Simulation summary

crystal  symmetry  theory  E_mix (ref. In4Ga2P3As3 and In4B2P3As3, both Cm) [meV/atom]
GaIn4BP3As3  Cm  LDA  7.222